r2SCAN meta-GGA gives ReSiB2P3 in P63mc a modulus of rigidity (G) of 127 GPa and an E of 304 GPa.
r2SCAN meta-GGA predicts that cubic perovskite RbPaO3 has a modulus of rigidity (G) of 71 GPa and an E of 183 GPa.
r2SCAN meta-GGA gives ordered BaHf0.5Ti0.5O3 in Fm-3m a modulus of rigidity (G) of 112 GPa and an E of 277 GPa.
r2SCAN meta-GGA predicts that BaY2NiO5 in P4/mbm has a modulus of rigidity (G) of 83 GPa and an E of 211 GPa.
r2SCAN meta-GGA predicts that AlOF in Pmn21 has a modulus of rigidity (G) of 67.5 GPa and an E of 176 GPa.
r2SCAN meta-GGA predicts that NdSeF in P4/nmm has a modulus of rigidity (G) of 48 GPa and an E of 124 GPa.
r2SCAN meta-GGA predicts that α-alumina has a modulus of rigidity (G) of 165 GPa and an E of 407 GPa. Measurements on it find a shear modulus of 163 GPa (trigonal, polycrystal, 293 K) and a Young's modulus of 390 GPa (99.5% Al2O3 ceramic).
r2SCAN meta-GGA predicts that FeSi-type osmium monosilicide has a modulus of rigidity (G) of 88 GPa and an E of 233 GPa.
r2SCAN meta-GGA gives Nb3Os2CuSn3 in Cc a modulus of rigidity (G) of 71 GPa and an E of 185 GPa.
r2SCAN meta-GGA gives Ba2PdO3 in Immm a modulus of rigidity (G) of 47 GPa and an E of 122 GPa.
r2SCAN meta-GGA gives CuPN2 in I-42d a modulus of rigidity (G) of 108 GPa and an E of 278 GPa.
r2SCAN meta-GGA gives HfZrO2 in P-6 a modulus of rigidity (G) of 134 GPa and an E of 334 GPa.
r2SCAN meta-GGA predicts that spinel lithium molybdate has a modulus of rigidity (G) of 40 GPa and an E of 101 GPa.
r2SCAN meta-GGA gives Be4P6N12S in Cm a modulus of rigidity (G) of 89 GPa and an E of 224 GPa.
r2SCAN+rVV10 gives BPSe2S2 in P-4 a modulus of rigidity (G) of 28 GPa and an E of 69 GPa.
r2SCAN meta-GGA gives Ga5Al(BO3)6 in P-3 a modulus of rigidity (G) of 122 GPa and an E of 309 GPa.